{"formula": "Si", "case": "defect pair of a gallium substitutional and a manganese interstitial defect, charge +1, spin 5/2, about C3v symmetry, nucleus: Si with 3 Si at 2.35 to 2.40 Å, 1 Ga at 2.49 Å and 1 Mn at 2.71 Å, 2.71 Å from the atom with the most spin, mean of 3 alike", "xc": "PBEsol on HSE06 geometries", "N↑ − N↓ in the atom's Voronoi cell [electrons]": 0.081}
{"formula": "product complex of the gas-phase protonolysis Ta(N(CH3)2)5 + HCOOH → Ta(N(CH3)2)4(HCOO) + HN(CH3)2", "case": "2S+1 = 1", "xc": "ωB97M-V//ωB97X-D3(BJ)", "remark": "not checked against measurements", "H_rel (298 K, separated reactants as zero) [kJ mol⁻¹]": -144.6}
{"formula": "hydroxylated (-111) face of monoclinic-phase HfO2 with singly coordinated OH at 2.3 nm⁻² and bridging OH at 2.3 nm⁻²", "case": "band of the antisymmetric Mo-Cl stretch of Cl bonded to Hf and Mo (one mode per cell) at the reacting site after the step O-H* + MoOCl4 → O-MoOCl3* + HCl, simulation cell of 1.3 nm²", "xc": "r2SCAN+rVV10", "remark": "not checked against measurements; other bonds also changed, which the equation doesn't show; the product may have lower forms; less sure, as it couples to atoms that were held", "IR band intensity per simulation cell (electric field along the surface normal) [km/mol]": 1.2}
{"formula": "a single Mg adatom at a B step (with a triangular microfacet) of Ru(0001)", "xc": "GGA-PBEsol", "remark": "the same calculation in r2SCAN+rVV10 missed its lab check on barriers", "Ed on the upper terrace (hop mechanism) [eV]": 0.070, "ledge diffusion barrier, hopping at the foot of the step [eV]": 0.281, "Ea for step descent by hopping (initial state at the upper step edge) [eV]": 0.644, "Ehrlich-Schwoebel (ES) barrier, hopping mechanism, as descent saddle minus terrace saddle [eV]": 0.716}
{"formula": "underdense amorphous InGaZnO4 of density 4.75 g/cm³", "case": "Ga atom (neighbours O at 1.85, 1.86, 1.86 and 1.88 Å; nearest metal Zn at 2.82 Å; 1.75 Å from the defect) at an O vacancy with one H 3.6 Å away (charge 0; as H on metal; the missing O was bonded to 1 In, 2 Ga and 1 Zn; the metals nearest to the vacant site are Ga at 1.8 Å, Zn at 2.7 Å, Ga at 3.0 Å, Ga at 3.4 Å and Ga at 3.7 Å)", "xc": "r²SCAN", "remark": "a learned potential made the glass; this form is never the stable one in HSE06", "atomic s spin population ρs in the PAW sphere [electrons]": 0.002, "p spin population ρp inside the atom's PAW sphere [electrons]": 0.001, "nd↑ − nd↓ in the atom's PAW sphere [electrons]": 0.001}
{"formula": "Ta-doped Σ3 (111)[1-10] coherent twin grain boundary of fcc Rh", "case": "substitutional (Rh replaced), solute loading 3.2 atoms per nm²", "xc": "r²SCAN", "nearest-neighbour Ta–Rh spacing (minimum) [angstrom]": 2.68, "net Bader charge of the Ta solute atom [e]": 1.61, "normal expansion relative to the clean grain boundary [angstrom]": 0.05}
{"formula": "HfZrO4", "sg": "Pc", "case": "Sc on Hf's site next to a vacancy of O, on the O site with 2 Hf + 1 Zr neighbours at a mean 2.11 Å, net spin 1 μB at charge 0 and 0 μB at charge -1, in a metastable form at charge -1", "xc": "DD-r2SCAN", "remark": "such values missed their lab check", "photoluminescence linewidth at 0 K for recombination of a conduction-band electron with the defect in charge state 0 [eV]": 0.46}
{"formula": "reaction Ir(CH2CHCHCH2)(Cp)* + O* → Ir(cyclo[CCHCHCHCH])(CH2CHCHCH2)* + OH* on Ir(111) precovered with 7.4 O per nm²", "case": "A = 1.61 nm²", "xc": "RPBE//rev-vdW-DF2", "remark": "the clean surface's cell may differ in width", "ETS(covered) − ETS(clean), both relative to the gas phase [eV]": 0.79}
{"formula": "Si(OEt)4 adsorbed on fluorinated bixbyite In2O3(111), with 3.4 bridging F per nm²", "case": "molecularly adsorbed at 0.56 per nm²", "xc": "r2SCAN+rVV10", "remark": "a bond of the surface opens", "adsorbate net charge from Bader analysis [e]": 0.17, "ΔE_vac on adsorption [eV]": -0.80}
{"formula": "wurtzite Al0.67Sc0.33N(0001) thin-film capacitor with its top and bottom Pt(111) electrodes shorted together", "case": "8 cation planes thick, ordered alloy with zigzag chains of the rarer cation, fcc Pt strained to fit the film, abrupt single-domain model, polarized from bottom to top, with one added N atom in the bottom electrode, one per 55 Å², neutral cell, planes counted from the interface that the polarization points away from", "xc": "r2SCAN+rVV10", "remark": "not checked against measurements", "band shift ΔE in cation layer 1 (defective minus pristine, Fermi levels aligned) [eV]": 0.05, "band shift ΔE in cation layer 2 (defective minus pristine, Fermi levels aligned) [eV]": 0.14, "band shift ΔE in cation layer 3 (defective minus pristine, Fermi levels aligned) [eV]": 0.14, "band shift ΔE in cation layer 4 (defective minus pristine, Fermi levels aligned) [eV]": 0.10, "band shift ΔE in cation layer 5 (defective minus pristine, Fermi levels aligned) [eV]": 0.07, "band shift ΔE in cation layer 6 (defective minus pristine, Fermi levels aligned) [eV]": 0.04}
{"formula": "F-43m BP host with tin incorporated at 1.56% of the boron lattice positions (6.7×10²⁰ cm⁻³)", "case": "periodically repeated neutral dopants, lattice constants fixed at the undoped r2SCAN values, no SOC", "xc": "r²SCAN", "remark": "the same calculation in HSE06 missed its lab check", "computed dopant-induced band-gap change ΔEg between host-derived band edges [eV]": -0.074}
{"formula": "ZrCp(NMe2)3 adsorbed on hydroxylated rutile SnO2(110), with 4.7 terminal OH and 4.7 bridging OH per nm²", "case": "molecularly adsorbed at 0.78 per nm²", "xc": "RPBE-D3//r2SCAN+rVV10", "remark": "not checked against measurements; the gap nearly closes, so it's sensitive to the cell and method; depends on the slab's thickness; at best metastable, as a reacted form is lower in r2SCAN+rVV10", "binding energy to the surface (negative if bound) [eV]": -0.92}
{"formula": "polar orthorhombic HfO2 (space group 29) with cation-site Y at 6.25% and compensating O vacancies on 1.56% of the O sublattice", "case": "(111) film, +3% epitaxial strain, one Hf30Y2O63 SQS supercell", "xc": "r2SCAN+rVV10", "mean O bond length [angstrom]": 2.143}
{"formula": "In-Ga-Zn oxide (amorphous, 10:1:1 metal atomic ratio)", "case": "O atom (neighbours Zn at 1.86 Å (which has 3 O), In at 2.12 Å (4 O), In at 2.15 Å (6 O); 2.6 Å from the defect) at an O vacancy with one H 2.6 Å away (charge -1; as H on metal; the missing O was bonded to 3 In; the metals nearest to the vacant site are In at 1.9 Å, In at 2.2 Å, In at 2.3 Å, In at 2.9 Å and Zn at 3.2 Å)", "xc": "r2SCAN ΔSCF", "remark": "not checked against measurements; a learned potential made the glass; it may ionize in a larger cell; metals trap two of the electrons, and in HSE06 such forms are almost never as stable as charge +1; without the cell's charged background, about 0.2 eV higher per unit of positive charge", "O 1s core-level shift (CLS) from the mean O binding energy in the pristine film [eV]": -0.63}
{"formula": "In-Ga-Zn oxide (amorphous, 1:4:1 metal atomic ratio)", "case": "O atom (bonded to 2 Ga and 1 Zn; to 1 In, 2 Ga and 1 Zn without the defect; 3.89 Å from the defect) at an O vacancy holding one H (charge -1; as H on metal; the missing O was bonded to 1 In, 1 Ga and 2 Zn; nearest metals Zn at 1.9 Å, Zn at 2.0 Å, Ga at 2.2 Å, In at 2.2 Å and Ga at 3.4 Å)", "xc": "r²SCAN", "remark": "such values missed their lab check; a learned potential made the glass; metals trap two of the electrons, and in HSE06 such forms are almost never as stable as charge +1; includes a lasting rearrangement of the glass; the sign means little, as η is near 1", "nuclear quadrupole coupling constant C_Q of ¹⁷O [MHz]": 3.87, "EFG asymmetry parameter η": 0.91}
{"formula": "SrF2(111)", "case": "reaction Sr(HCOO)* + F* + HCOOH(g) → Sr(HCOO)2* + HF(g) at a top Sr atom (originally bonded to 7 F), 1.29 nm² cell", "xc": "r2SCAN+rVV10", "remark": "not checked against measurements", "reaction energy for uptake of the ligand [eV]": 0.14}
{"formula": "monoclinic ZrO2", "sg": "P21/c", "case": "Al on Zr's site next to Si on Zr's site, charge 0, spin 1/2, about C1 symmetry, nucleus: Si with 4 O at 1.64 to 1.66 Å, part of the defect, 2.89 Å from the atom with the most spin", "xc": "DD-PBE0 on HSE06 geometries", "remark": "a lower, rearranged state exists; the isotropic part lacks core polarization", "²⁹Si Fermi contact term [MHz]": 18.1, "b(²⁹Si) (A∥ = a + 2b) [MHz]": -0.63}
{"formula": "β-Si3N4", "sg": "P6_3/m", "case": "defect pair of phosphorus incorporated on the silicon sublattice and a nitrogen vacancy, N site, CN = 3 (Si), d_avg = 1.74 Å, M = 1 μB (q = +1), 0 μB (q = 0)", "xc": "DD-r2SCAN", "remark": "one charge is never the lowest (negative U)", "generalized coordinate change ΔQ, charge states +1/0 [amu^½ Å]": 1.77, "largest atomic displacement between the +1 and 0 charge states [angstrom]": 0.19}
{"formula": "sapphire (Al2O3)", "case": "defect pair of carbon incorporated on the aluminum sublattice and a hydrogen interstitial defect, energetically preferred configuration in each charge state", "xc": "DD-r2SCAN", "remark": "depends on the cell's size; not checked against measurements", "ε(2+/0) − Ev [eV]": 4.38, "d(ET − EV)/dp, +2/0 level [meV/GPa]": -16, "d(EC − ET)/dp, +2/0 level [meV/GPa]": 66}
{"formula": "V_N–2H complex near the Al2SiO5/GaN(0001) interface", "case": "1.5 Å deep in GaN, interface 1, Ga-face (0001) GaN/Al2SiO5", "xc": "r²SCAN", "remark": "one site in one model; the passivant doesn't stay bonded at the defect; the defect moves or rebonds away from this site; includes a wider rearrangement of the stack; an unsure charge correction; the same calculation in HSE06 missed its lab check", "(+5/+3) charge transition level above the VBM of GaN [eV]": 0.97}
{"formula": "wurtzite AlN", "sg": "P63mc", "case": "Ge on Al's site next to Si on Al's site, charge +1, spin 1/2, about Cs symmetry, nucleus: Ge with 4 N at 1.93 to 2.24 Å, part of the defect and with the most spin", "xc": "r2SCAN on HSE06 geometries", "remark": "this charge is never the stable one; the isotropic part lacks core polarization", "a_iso(⁷³Ge) [MHz]": -713, "uniaxial part (A∥ − A_iso)/2 of the Ge-73 hyperfine tensor [MHz]": -8.65}
{"formula": "hafnon (HfSiO4)", "case": "zinc incorporated on the hafnium sublattice, total magnetization (μB): 2 for q = +2, 1 for q = +1", "xc": "HISS", "remark": "the same atoms are lower as another defect; from an extrapolated curve; such barriers missed their lab check, and real ones can be far lower", "Marcus barrier for hole capture in charge state +1 [eV]": 0.13}
{"formula": "cation–anion codoped Pca2₁ HfO2 (La on 12.5% of cation sites, F on 6.25% of anion sites)", "case": "σ = 0, single SQS configuration, Hf28La4O60F4", "xc": "HSE06", "remark": "not checked against measurements", "computed band-gap energy (counting any defect levels) [eV]": 5.93}
{"formula": "4H-SiC", "sg": "P6_3mc", "case": "defect pair of oxygen incorporated on the carbon sublattice and titanium incorporated on the silicon sublattice, 4H polytype, charge -1, spin 1/2, on the hexagonal site of C and the quasi-cubic site of Si, about Cs symmetry, nucleus: Ti with 1 O at 2.04 Å, 3 C at 2.07 to 2.30 Å and 1 Si at 2.61 Å, part of the defect and with the most spin", "xc": "r2SCAN on HSE06 geometries", "remark": "not checked against measurements", "⁴⁷Ti QCC [MHz]": -23.5}